| formula | theory | excess volume [Å] | specific resistance [fΩ m²] |
|---|---|---|---|
| Σ9(114) CSL boundary in Cu with S inserted interstitially at site 1 | r²SCAN | 0.837 | 0.483 |
| Σ11(113) Cu GB with O inserted interstitially at position 1 | r²SCAN | 0.601 | 1.496 |